DFT results

| formula | case | theory | remark | result |
|---|---|---|---|---|
| amorphous HfO2 with 6.7 F per nm² | reaction MoO2Cl2 → MoO2Cl* + Cl* at a full inhibitor layer of (dimethylamino)trimethylsilane (bound by SiMe3(NMe2) + F* → C2H6N* + SiC3H9F; 2.5 per nm²), less one molecule per cell,, 1.19 nm² cell | r2SCAN+rVV10 | one patch of a glass that a learned potential made; the slab has a lower form | Mo–F distance of the forming or breaking bond in the activated complex 2.20 Å; Cl–Hf distance of the forming or breaking bond in the activated complex 2.63 Å; Mo–Cl distance of the forming or breaking bond in the activated complex 2.92 Å; F–Hf distance of the forming or breaking bond in the activated complex 2.49 Å |
| clean (0001) facet of Ru | reaction HfCp(NMe2)3 → C11H22HfN3* + H* (by C-H scission; HfCp(NMe2)3 = (cyclopentadienyl)tris(dimethylamido)hafnium) at a full inhibitor layer of (dimethylamino)trimethylsilane (bound by SiMe3(NMe2) → SiC5H14N* + ½ H2; 1.9 per nm²), slab cell with a surface area of 1.57 nm² | r2SCAN+rVV10 | not checked against measurements; an unconfirmed saddle; the inhibitors move aside, over an unknown barrier | surface reaction barrier starting from the adsorbed state 1.17 eV |
| clean TiN(100) | reaction [C4H9S]* + CCTBA → [C4H9S]Co2(CO)5(C6H10)* + CO (CCTBA = dicobalt hexacarbonyl tert-butylacetylene) at a full inhibitor layer of butanethiol (bound by BuSH → C4H9S* + ½ H2; 5.6 per nm²), cell footprint 1.78 nm², gas pressure set to 10 Pa | transition-state theory on rev-vdW-DF2//r2SCAN+rVV10 | not checked against measurements; from a constrained structure, not a true saddle; the reference layer relaxed to a lower form; with estimated vibrations | log10 of the reactive uptake coefficient at 250 °C -65.7 |
| α-cristobalite SiO2(101) at a coverage of 4.9 Cl nm⁻² | reaction MoOCl4 → MoOCl4* (with its Mo=O added across a bond of the surface's Si, which opens), slab cell with a surface area of 1.63 nm² | r2SCAN+rVV10 | this method missed its lab check on barriers | surface reaction barrier starting from the adsorbed state 2.21 eV; transition-state level, with the zero of energy at the separated reactants 1.72 eV |